Simulation summary

Formula  Symmetry  Case  Method  Remark  Result
α-cristobalite SiO2(101) with 4.9 single silanols per nm²  -  band of the antisymmetric Si-O stretch of O bonded to two Si (one mode per cell) at the reacting site before the step O-SiMe3* + Sn(NMe2)4 → O-Sn(NMe2)3* + SiMe3(NMe2) (earlier: SiMe3(NMe2) binds at O-H and loses NMe2 as HNMe2), 1.6 nm² cell  r2SCAN+rVV10  such values missed their lab check in r2SCAN+rVV10  band position (harmonic approximation) 1085 1/cm; harmonic frequency with H replaced by D 1085 1/cm
gas-phase protonolysis TS for Ta(CH3)Cl4 + HCl → TaCl5 + CH4  -  singlet path  ωB97X-D3(BJ)  -  absolute frequency of the imaginary mode 547 1/cm; overall charge on the first reactant's atoms by Hirshfeld (stockholder) partitioning -0.04 e
short-circuited Mo(110)/Pca2_1-Hf0.5Zr0.5O2(001)/Mo(110) heterostructure  -  8 cation planes thick, ordered alloy, bcc Mo strained to fit the film, abrupt single-domain model, polarization counted from cubic fluorite, with Mo in place of all the outermost cations and 1 O added for each outermost cation at its top interface, polarized toward the top interface, planes counted from the interface that the polarization points away from  r2SCAN+rVV10  not checked against measurements  out-of-plane polar displacement of cations relative to anions in cation layer 8 0.26 Å
CuAu-type InGaAs2  -  As antisite on the Ga site (As_Ga), net spin 0 μB at charge +2 and 1 μB at charge +1  DFT-r2SCAN  such values missed their lab check  E_rel (q = +2, from the q = +1 geometry) 0.15 eV; Huang–Rhys factor in charge state +2, starting from the geometry of charge state +1 8.5; effective phonon energy ħΩ in charge state +2, along the +2/+1 configuration coordinate 16 meV; E_rel (q = +1, from the q = +2 geometry) 0.15 eV; Huang–Rhys factor in charge state +1, starting from the geometry of charge state +2 8.9; effective phonon energy ħΩ in charge state +1, along the +2/+1 configuration coordinate 16 meV
Ni impurity at the bcc Mo Σ9 (221)[1-10] symmetric tilt GB  -  substituting for Mo, 3.36 solute atoms per nm²  PBEsol + Landauer transport  the same calculation in r2SCAN missed its lab check on pure metals' clean boundaries; may not be converged  segregation-induced change in GB specific resistance 0.053 fΩ m²; RA 0.899 fΩ m²; average electron reflection coefficient 52.7 %; G/A (Landauer) 0.5855 ×10¹⁵ S/m²
the reaction Ni(dmap)2* → Ni(dmap)* + dmap* on Al/Ni-terminated NiAl(110) precovered with 4.9 C2H5 per nm²  -  1.64 nm² cell, dmap: 1-dimethylamino-2-propoxide  r2SCAN+rVV10//rev-vdW-DF2  the same calculation in rev-vdW-DF2 missed its lab check on clean surfaces' barriers; the layer rearranges into a higher form than its reference, and a lower one may exist; any barrier to entering the layer is left out; the saddle is mainly another motion than the bond's breaking; DFT didn't follow the whole path  apparent activation energy relative to the gas-phase reactant -0.14 eV
antimony-doped AlN, rocksalt phase, doping level 8.33% of cation sites  -  stress-free, one quasi-random Al44Sb4N48 cell  DFT (LDA)  not checked against measurements  a-axis lattice constant 4.121 Å
the reaction NH* + O* → OH* + N* on Al-terminated D023-ZrAl3(110)  -  -  RPBE//rev-vdW-DF2  -  Ea relative to separately adsorbed reactants 1.35 eV
wurtzite-phase ZnO(0001) layer between two tantalum (110) contacts held at the same potential  -  8 cation planes thick, bcc Ta strained to fit the film, single domain  LDA on r2SCAN+rVV10 geometries  the same calculation in HSE06 missed its lab check; an electrode reconstructed; an interface reacted; a band edge is near the Fermi level in r2SCAN+rVV10, so carriers may spill into the film  EC − EF at the interface that the polarisation points away from -1.03 eV; n-type Schottky barrier with polarisation pointing towards the interface -0.52 eV; φBp at the interface where P points from the electrode into the film 1.78 eV; Schottky barrier for holes ΦBp (P toward the contact) 1.27 eV
ligand redistribution Hf(CH3)3I(g) + Al(CH3)3(g) → Hf(CH3)4(g) + Al(CH3)2I(g)  -  -  collision-limit rate theory on r2SCAN-D4//ωB97X-D3(BJ)  not checked against measurements; no saddle was found, and the real rate may be far lower  base-10 logarithm of an upper limit to the limiting high-pressure rate constant k∞ in cm³ molecule⁻¹ s⁻¹ at 100 °C -14.9; base-10 logarithm of an upper limit to the limiting high-pressure rate constant k∞ in cm³ molecule⁻¹ s⁻¹ at 200 °C -13.6; base-10 logarithm of an upper limit to the limiting high-pressure rate constant k∞ in cm³ molecule⁻¹ s⁻¹ at 300 °C -12.8; base-10 logarithm of an upper limit to the limiting high-pressure rate constant k∞ in cm³ molecule⁻¹ s⁻¹ at 400 °C -12.2
TiN  Fm-3m  Ti-site Sn (Sn_Ti), rich limits set by the pure elements or spontaneous vacancies, ignoring other compounds  DFT-r2SCAN  not checked against measurements  Sn impurity formation energy in the Ti-rich limit, referenced to bulk Sn 5.98 eV; Sn impurity formation energy in the N-rich limit, referenced to bulk Sn 3.77 eV
polar orthorhombic (Pca21) HfO2 with Ca on 6.25% of the cation sites and compensating vacancies on 3.12% of the O sites  -  (001) film at +2% biaxial strain, one quasi-random Hf30Ca2O62 cell, uniform polarization reversal with the polar and spacer layers swapping roles  r2SCAN+rVV10  not checked against measurements  switching barrier Eb 33.2 meV per formula unit; ΔE between final and initial polarization states, E_final − E_initial, with dopants kept on their original sites 30.8 meV per formula unit; half of the polarisation reversal 2P_s along the c-axis 39.0 μC cm⁻²
amorphous LaAlO3 network  -  reaction Al-O + H2O → Al-OH + H-O of one molecule with one Al-O bond, at one 1.73 Å bond picked as typical, with the attacked Al bonded to 4 O, and the leaving O to 2 Al and 2 La at angles of 84°, 118° and 131° to the bond, with the molecule beside it, before it reacts  r2SCAN+rVV10  a learned potential made the glass; other bonds change too  r(Al_attacked–O_leaving) 1.75 Å; separation between the Al under attack and the incoming molecule's O 3.19 Å; r(O_mol···H_transferred) 1.00 Å; interatomic distance between the departing O and the migrating H 1.60 Å
GaSb (F-43m) with C on 1.56% of the Sb sites (2.7×10²⁰ cm⁻³)  -  periodic array of neutral dopants, at the undoped r2SCAN+rVV10 lattice, no spin-orbit coupling  TASK on r2SCAN geometries  not checked against measurements  theoretical band gap of the pristine host 0.906 eV
Si(001)-2×1 surface without adsorbates  -  band of the antisymmetric Si-C stretch of C bonded to four Si (the higher in wavenumber of 2 such; one mode per cell) at the reacting site after the step Si2H6(g) → Si2H5* + H* (at the two atoms of one dimer (bare Si and bare C)), 2.4 nm² cell  DFT-PBEsol  not checked against measurements; the product may have lower forms; less sure, as it couples to atoms that were held  IR intensity per cell from the dynamic dipole normal to the surface 0.0 km/mol
reaction IrCp(CO)2* → IrCp(CO)* + CO* on Ir(100)  -  -  r2SCAN+rVV10//rev-vdW-DF2  the same calculation in rev-vdW-DF2 missed its lab check; it probably has a faster way to split; no saddle, as the path falls straight to the products  highest energy on the proposed pathway, relative to the vapor-phase reactant -5.22 eV
bare m-HfO2(-111)  -  reaction SiH4 → SiH3* + H* (dissociative adsorption), 1.31 nm² cell  transition-state theory on r2SCAN+rVV10  this method missed its lab check on barriers; a higher saddle may lie on the way  decadic logarithm of the unimolecular rate constant (s⁻¹) for reaction of the adsorbed complex at 100 °C 11.1; decadic logarithm of the unimolecular rate constant (s⁻¹) for reaction of the adsorbed complex at 200 °C 11.6; decadic logarithm of the unimolecular rate constant (s⁻¹) for reaction of the adsorbed complex at 300 °C 11.9; decadic logarithm of the unimolecular rate constant (s⁻¹) for reaction of the adsorbed complex at 400 °C 12.2
gaseous Se(NMe2)(OH)  -  name: (dimethylamido)(hydroxo)selenium  G0W0@ωB97X-D3(BJ)//ωB97X-D3(BJ)  -  binding energy of occupied level 1, counted from the highest, with levels of like energy grouped 8.7 eV; binding energy of occupied level 2, counted from the highest, with levels of like energy grouped 9.4 eV; binding energy of occupied level 3, counted from the highest, with levels of like energy grouped 11.3 eV; binding energy of occupied level 4, counted from the highest, with levels of like energy grouped 12.9 eV; binding energy of occupied level 5, counted from the highest, with levels of like energy grouped 13.5 eV; binding energy of occupied level 6, counted from the highest, with levels of like energy grouped 13.6 eV
galena (PbS)  -  C interstitial (C_i)  r2SCAN+rVV10 with HSE06 band edges  a lower state may be missing; this method missed its lab check on levels  zero-phonon line for electron capture in charge state +1 0.55 eV; reorganisation energy λ for electron capture by a centre of charge +1 0.18 eV; average phonon energy for electron capture in charge state +1 37 meV; configuration-coordinate crossing-point barrier for electron capture by the +1 charge state 0.19 eV; full width at half maximum of the emission band at room temperature for electron capture at charge +1 0.25 eV
cubic rocksalt (B1) ZnO with sodium and boron substituting 4.17% and 4.17% of the cations, respectively  -  stress-free, one quasi-random Zn44Na2B2O48 cell  HSE06 on r2SCAN+rVV10 geometries  not checked against measurements  highest occupied level relative to that of the wurtzite phase, aligned at the anions -0.07 eV; lowest unoccupied level relative to that of the wurtzite phase, aligned at the anions 0.22 eV
clean Pt(111) single-crystal surface  -  ordered monolayer of the phosphonic acid C11H26NO3P (R-PO(OH)2 → RPO3H* + ½ H2, R = 11-aminoundecyl), 3.75 molecules per nm², 1 per cell  optB88-vdW on rev-vdW-DF2 geometries  not checked against measurements; noisy by about 0.05 eV  substrate workfunction (WF) before SAM deposition 6.00 eV
RuSi  Pm-3m  Zn diffusion via vacancies, on Ru's site, paired with a vacancy of Ru, rich limits set by the pure elements or spontaneous vacancies, ignoring other compounds  optB86b-vdW on r2SCAN geometries  the same calculation in r2SCAN missed its lab check; an upper bound; diffusion in real samples may be far faster  diffusion activation energy at the equilibrium vacancy concentration under Ru-rich conditions 4.62 eV; diffusion activation energy at the equilibrium vacancy concentration under Si-rich conditions 4.02 eV
Si vacancy near the Al2O3/4H-SiC(0001) interface  -  4.0 Å into the 4H-SiC from interface 2, the C face, (000-1), of 4H-SiC against Al2O3, at a site bonded to 4 C  DFT-HSE06  one site in one model; involves a charge that breaks a bond of the interface's own; a broken-symmetry spin state  total spin magnetic moment (q = -1) 1 μB; shortest C···C separation across the vacancy, charge state -1 3.44 Å; Hirshfeld spin population of the most spin-polarized atom, C, charge state -1 0.58 μB
amorphous mixed oxide of indium, gallium and zinc in the atomic proportions 2:3:1  -  Ga atom (bonded to 5 O; to 4 O without the defect; 3.22 Å from the defect) at interstitial H (charge -1; as H on metal; nearest metals In at 1.8 Å, Ga at 1.9 Å, In at 2.5 Å, Zn at 2.6 Å and In at 3.2 Å)  HSE06 on r2SCAN geometries  such values missed their lab check; a learned potential made the glass; usually not the lowest form at this charge  ⁷¹Ga quadrupole coupling constant (C_Q) 11.6 MHz
4H-SiC  P63mc  Ge on Si's site next to O on C's site, 4H polytype, charge +2, on the C site with 4 Si at 1.88 to 1.90 Å and the Si site with 4 C at 1.89 to 1.90 Å, atom: Ge with 3 C at 1.90 Å and 1 O at 2.24 Å, part of the defect  HSE06 ΔSCF on r2SCAN geometries  such values missed their lab check  Ge 2p XPS chemical shift vs. Ge on the Si site (q = 0) 1.81 eV
C on O's site with added H near the interface of amorphous SiO2 on amorphous InGaZnO4  -  4.0 Å into the amorphous InGaZnO4 from interface 1  DFT-r2SCAN  one site in one model; includes a wider rearrangement of the stack; an unsure charge correction; the passivant doesn't stay bonded at the defect; not checked against measurements  passivation reaction energy referenced to H2 molecules, with the Fermi level at mid-gap of amorphous InGaZnO4 (negative = exothermic) -2.05 eV
reaction Si3H8* → SiH3SiH2SiH2* + H* on Si-terminated NbSi2(10-12) precovered with 3.9 N(CH3)2 per nm²  -  1.53 nm² cell  harmonic transition-state theory on r2SCAN+rVV10//rev-vdW-DF2  the same calculation in rev-vdW-DF2 missed its lab check on clean surfaces' barriers; the layer rearranges into a higher form than its reference, and a lower one may exist; an adsorbate has partly split; an adsorbed state may be short-lived; the surface itself rearranges  log10 of the site-normalized backward rate constant in s⁻¹ at unit coverages, 300 °C 6.6
BN  F-43m  B-site C next to B-site Mg (C_B–Mg_B), charge +1, spin 1/2, about Cs symmetry, nucleus: B with 4 N at 1.53 to 1.57 Å, 1.53 Å from the atom with the most spin, mean of 2 alike  r2SCAN on HSE06 geometries  in a test radical the isotropic part was over 25% off the all-electron value  ¹¹B isotropic HFCC -15.1 MHz; ¹¹B anisotropic hyperfine constant b (A∥ = a + 2b) 1.11 MHz
Co  P63/mmc  free-standing 1.19 nm thick (0001) film, 6 atomic layers, with 9.6 N atoms/nm² adsorbed in an ordered layer on the top face, 300 K, current along [1-100]  DFT-PBEsol  not checked against measurements; for the clean film: a lower magnetic state may have been missed  ballistic conductance normalized to the clean-film value in the same crystallographic direction 0.855
a 2-atom Pd cluster on bare InP(110)  -  lowest form found, including any reaction with the surface  rev-vdW-DF2  the same calculation in r2SCAN+rVV10 missed its lab check; an atom lies within the surface; includes the cost of raising sunken adatoms to the surface; it reacts with the surface, and a lower structure may well be missing  cluster binding energy per atom vs. separated adatoms on the surface (positive = bound) 0.19 eV
bare wurtzite ZnO(10-10)  -  reaction AlCl3 → AlCl2* + Cl* (dissociative adsorption), 1.34 nm² cell  transition-state theory on HSE06-D3(BJ)//r2SCAN+rVV10  r2SCAN+rVV10 missed its lab check on barriers  decadic logarithm of the unimolecular rate constant (s⁻¹) for reaction of the adsorbed complex at 100 °C 9.3; decadic logarithm of the unimolecular rate constant (s⁻¹) for reaction of the adsorbed complex at 200 °C 10.1; decadic logarithm of the unimolecular rate constant (s⁻¹) for reaction of the adsorbed complex at 300 °C 10.6; decadic logarithm of the unimolecular rate constant (s⁻¹) for reaction of the adsorbed complex at 400 °C 10.9
reaction Si3H8* → SiH3SiH2SiH2* + H* on Si-terminated CoSi2(111) precovered with 0.7 iPr-dad per nm²  -  1.49 nm² cell, iPr-dad: 1,4-diisopropyl-1,4-diazabutadiene  harmonic transition-state theory on RPBE//rev-vdW-DF2  an adsorbed state may be short-lived  log10 of the site-normalized backward rate constant in s⁻¹ at unit coverages, 300 °C 1.1